With GGA-PBE, we obtain for VCrLiCl<sub>6</sub> (P-31c) a magnetic moment of 0.7 μB/atom. Calculations on Mn2FeBe3 (R-3m) with GGA-PBE yield a magnetic moment of 0.0 μB/atom.